DFT results

We ran r2SCAN ΔSCF on the nearest metal to an H on metal at an O vacancy holding one H (charge -1; with two electrons trapped on metals) in a-InGaZnO (In:Ga:Zn = 1:1:2) (remark: not checked against measurements; a learned potential made the glass; most sites may ionize in a larger cell; most sites include a lasting rearrangement of the glass; most sites are probably less stable than at charge +1) and found that its scatter (1σ) of the core-level Zn 2p binding-energy shift (over 7 sites where that is Zn) is 0.31 eV.
When a metal with a share of the trapped electrons at interstitial H (charge -1; with two electrons trapped on metals) in amorphous InGaZnO4 of low density (5.24 g/cm³) is calculated with HSE06 ΔSCF on r2SCAN geometries (remark: not checked against measurements; a learned potential made the glass; some sites may ionize in a larger cell; most sites include a lasting rearrangement of the glass; most sites are probably less stable than at charge +1), the scatter (1σ) of the core-level Zn 2p binding-energy shift (over 4 sites where that is Zn) is 0.39 eV.
When the metal atom (of those within 4 Å) whose 1s level changes most at interstitial H (charge +1) in a-InGaZnO (In:Ga:Zn = 3:1:2) is calculated with LAK ΔSCF on r2SCAN geometries (remark: not checked against measurements; a learned potential made the glass; some sites include a lasting rearrangement of the glass), the scatter (1σ) of the core-level Zn 2p binding-energy shift (over 6 sites where that is Zn) is 0.44 eV.
We ran LAK ΔSCF on r2SCAN geometries on the nearest metal to an H on metal at interstitial H (charge -1) in amorphous Ga-Zn oxide (Ga:Zn = 1:1) (remark: not checked against measurements; a learned potential made the glass; some sites include a lasting rearrangement of the glass; most sites probably have a lower form) and found that its scatter (1σ) of the core-level Zn 2p binding-energy shift (over 6 sites where that is Zn) is 0.33 eV.